PtO2 [Cmce] by r2SCAN+rVV10 => formation energy from the elements -0.59 eV/atom [expt.: PtO2 (phase not stated): formation enthalpy -133.98 kJ/mol (298 K)]
AgGa$_{0.5}$Rh$_{0.5}$O$_{2}$ [R$\bar{3}$m], random-alloy phase by r2SCAN meta-GGA => formation energy from the elements -1.08 eV/atom
tetragonal MoO$_{5}$P [P4/n] by r2SCAN+U+rVV10 => formation energy from the elements -2.24 eV/atom
hexagonal scandium monotelluride (ScTe) [P6$_{3}$/mmc] by r2SCAN meta-GGA => formation energy from the elements -1.32 eV/atom
orthorhombic nickel orthoborate (Ni$_{3}$(BO$_{3}$)$_{2}$) [Pnnm] by r2SCAN+U => formation energy from the elements -1.90 eV/atom
Sc4InN3 [P63/mmc] by r2SCAN meta-GGA => formation energy from the elements -1.78 eV/atom
(Fe$_{0.75}$Ni$_{0.25}$)$_{2}$MnAl [I4/mmm], random-alloy phase by r2SCAN meta-GGA => formation energy from the elements -0.18 eV/atom
trigonal VOSe [P3m1] by r2SCAN+rVV10 => formation energy from the elements -1.61 eV/atom
Zn$_{0.938}$Cr$_{0.062}$O [P6$_{3}$mc], random-alloy phase by r2SCAN meta-GGA => formation energy from the elements -1.62 eV/atom
orthorhombic SnAg$_{2}$SeS$_{2}$ [Cmc2$_{1}$] by r2SCAN+rVV10 => formation energy from the elements -0.28 eV/atom
SrPb2P2 [R-3m] by r2SCAN+rVV10 => formation energy from the elements -0.64 eV/atom
LaScC [Pmmn] by r2SCAN+rVV10 => formation energy from the elements -0.40 eV/atom
BN [F-43m] by r2SCAN meta-GGA => formation energy from the elements -1.32 eV/atom [expt.: formation enthalpy -266.8 kJ/mol (cubic (c-BN), 298 K, fluorine combustion calorimetry)]
orthorhombic yttrium titanium oxide (YTi$_{2}$O$_{5}$) [Pmmn] by r2SCAN+U => formation energy from the elements -3.43 eV/atom
NbSe1.5S0.5 [P63/mmc], random alloy by r2SCAN+rVV10 => formation energy from the elements -1.06 eV/atom
(Ga$_{0.875}$Sc$_{0.125}$)$_{2}$O$_{3}$ [C2/m], random-alloy phase by r2SCAN meta-GGA => formation energy from the elements -2.28 eV/atom